Formula	Symmetry	System	Method	Remark	Result
beta-platinic oxide (110) surface	Pnnm, #58	-	r²SCAN	-	work function φ 7.03 eV
Y2ReC2	Pnma	-	r2SCAN+rVV10	-	modulus of rigidity 80 GPa; Young modulus 199 GPa
Mg4Te3Se	Pmm2	-	HSE06+D3	-	magnetization M 0.00 μ_B/atom
monoclinic CaTm2Te4	P2/m, #10	-	r2SCANh	-	cell volume per atom 33.9 A^3/atom
trigonal HfRu3Ga2 (11-20) surface	P-3m1, #164	-	RPA, on RPBE's structures	-	H adsorption energy (RPA) -0.70 eV
monoclinic Tb2Ta2C3 (001) surface	C2/m, #12	-	r²SCAN	on the C side of (001), N next to Tb, H to C and Tb	ΔE‡_diss(NH3*, r²SCAN) 0.48 eV; energy of the NH3 dissociation transition state with the r2SCAN functional -0.437 eV
orthorhombic Mn2Pt5Ga (111) surface	Cmmm, #65	-	r²SCAN	-	work function φ 4.76 eV
cubic Ti8ON7	Fm-3m, #225	-	r²SCAN	-	modulus of rigidity 187 GPa; Young modulus 459 GPa
Dion–Jacobson layered perovskite CsBa2Ta3O10	-	-	r²SCAN	-	magnetization M 0.00 μ_B/atom
triclinic Ni6Pt5	P1, #1	-	r²SCAN	-	modulus of rigidity 87 GPa; Young modulus 229 GPa
cubic Mo6RuGa	Pm-3, #200	-	r²SCAN	-	largest site-resolved magnetic moment 0.43 Bohr magnetons; magnetisation μ_0M 0.10 T; absolute spin polarisation at the Fermi level 6 %; energy by which FM order is favored over the best competing order 16 meV per magnetic atom
hexagonal Cu3Sn (11-20) surface	P6_3/mmc, #194	-	r²SCAN	perhaps lowered by a distortion	surface energy σ 1.10 J/m2
hexagonal BaAgZn (10-11) surface	P-6m2, #187	-	the study of adsorption in BEEF-vdW (on RPBE's structures)	-	BEEF-vdW ensemble uncertainty in the H adsorption energy 0.09 eV; BEEF-vdW ensemble spread in ΔE_ads(CO) 0.18 eV; σ_BEEF-vdW(ΔE_ads(H) − ΔE_ads(CO)) 0.10 eV
orthorhombic ZrSnO4	Cmmm, #65	-	r²SCAN	-	cell volume per atom 12.5 A^3/atom
MgBeSn2As4	I-4	-	HSE06	-	computed lowest direct bandgap 1.23 eV; computed band gap with SOC 1.11 eV
monoclinic Cd2Sn2As3P (001) surface	C2, #5	-	r2SCAN+rVV10	about 0.4 eV more on a face of like energy	χ (semilocal DFT) 4.39 eV; ionization potential (semilocal DFT) 4.70 eV
In2MoO6	P321	-	r2SCAN+rVV10	-	formation energy from the elements -1.98 eV/atom
triclinic Ca3GeSi2O9	P-1, #2	-	DD-r2SCANH with spin-orbit coupling	-	computed band gap 8.31 eV
Ti(CO3)2	Pa-3	-	DD-r2SCANH	-	computed band gap 4.94 eV
Ba4Fe4O11	Cmmm	-	r²SCAN	-	computed band gap 1.03 eV
monoclinic CaPbCl4	C2/m, #12	-	HSE06+D3	-	computed lowest direct bandgap 4.69 eV; computed band gap with SOC 4.04 eV; D_calc 3.78 g cm⁻³; energy above the convex hull of competing phases 65 meV per atom
hexagonal ZrMn6Sn6 (20-21) surface	P6/mmm, #191	-	RPBE	-	surface energy σ 1.03 J/m2
Cu8MnAl7O16	C2/m	(31-1) surface	r²SCAN	-	surface energy σ 1.44 J/m2
monoclinic AsSe2	C2, #5	-	r²SCAN	-	ε_inf 9.44